{"formula": "indium niobate (InNbO4)", "sg": "F-43m", "xc": "PBEsol", "static relative permittivity": 4}